DFT results

adsorbed CH3C(C)CC(CH3)CHO on Ru(10-11) was studied in rev-vdW-DF2 (remark: this method missed its lab check), where its energy of formation from CH4(g), H2O(g) and H2(g) equals 4.76 eV.
the N_O defect in a-In-Zn-O (In/Zn = 5/1) (site mean, E_F set to the CBM, μ values = ½E(N2) and ½E(O2)) was studied in HISS (remark: a learned potential made the glass; not checked against measurements, and a related check on crystals missed), where its formation energy in charge state +1 equals 5.34 eV and its formation energy in charge state -1 equals 4.34 eV.
Within DFT-HSE06, the F_O defect in a-In-Ga-O (In/Ga = 3/1) (O site with d(O–Ga) = 1.82 Å and d(O–In) = 2.23, 2.24 Å in the defect-free cell, ε_F at CBM, μ = ½E(F2) and ½E(O2)) (remark: a learned potential made the glass; not checked against measurements; one site in one model) is found to have a formation energy in charge state +1 of -1.09 eV and a formation energy in charge state -1 of 1.89 eV.
Within HSE06 (relaxed in HSE06), amorphous Ga2O3 containing one interstitial O2 molecule (void-adjacent site where it sits as triplet O2 in charge state 0, neither O bonded to a metal, E_F at the CBM, relative to O2 gas) (remark: a learned potential made the glass; not checked against measurements, and a related check on crystals missed; without dispersion; one site in one model) is found to have a formation energy in charge state 0 of 1.75 eV, a formation energy in charge state -1 of 0.70 eV and a formation energy in charge state -2 of -0.91 eV.
adsorbed CCHCHCCHC on Ni(111) was studied in optB88-vdW//rev-vdW-DF2 (remark: the same calculation in rev-vdW-DF2 missed its lab check), where its ΔE_form (ref. CH4(g) and H2(g)) equals 7.19 eV.
Within rev-vdW-DF2, AlH(CH3)2Cl adsorbed on Al/Rh-terminated RhAl(110) (remark: this method missed its lab check; a bond is so stretched that an adsorbate may be little more than its pieces; some starts fell apart, so it may be short-lived) is found to have a ΔE_form (ref. Al(s), CH4(g), HCl(g), H2(g)) of -1.96 eV.
O at an interstitial site in low-density amorphous InGaZnO4, ρ = 4.75 g cm⁻³ (at a site where it rests at charge 0 as a peroxide ion, with O bonded to Zn at 2.01 Å, In at 2.25 Å, and O bonded to Ga at 1.90 Å, In at 2.27 Å, Fermi level at the conduction band minimum, against ½O2) was studied in DFT-r2SCAN (remark: a learned potential made the glass; not checked against measurements, and a related check on crystals missed; one site in one model), where its formation energy in charge state 0 equals 0.55 eV and its formation energy in charge state -2 equals -1.17 eV.
Within rev-vdW-DF2, adsorbed CH3N(CH)CH2CN(CH2)CH3 on Co(0001) (remark: this method missed its lab check) is found to have an energy of formation from CH4(g), NH3(g) and H2(g) of 6.31 eV.
Within rev-vdW-DF2, CCHCHCC on β-Mo2N(001) with both Mo and N atoms in the terminating layer (remark: this method missed its lab check) is found to have a ΔE_form (ref. CH4(g) and H2(g)) of 5.24 eV.
Within rev-vdW-DF2, CH2NC adsorbed on W(110) (remark: this method missed its lab check) is found to have an energy of formation from CH4(g), NH3(g) and H2(g) of 1.73 eV.
an O vacancy near the interface of amorphous Al2O3 on bixbyite In2O3(001) (7.3 Å into the bixbyite In2O3 from interface 1, at a site bonded to 4 In, Fermi level at the VBM of bixbyite In2O3, against O2 molecules) was studied in DFT-r2SCAN (remark: one site in one model; not checked against measurements), where its defect formation energy in charge state +1 equals 2.26 eV and its defect formation energy in charge state 0 equals 4.20 eV.
N(CH3)2 adsorbed on Al-terminated θ-CuAl2(001) was studied in RPBE//rev-vdW-DF2 (remark: the same calculation in rev-vdW-DF2 missed its lab check), where its energy of formation from CH4(g), NH3(g) and H2(g) equals 1.88 eV.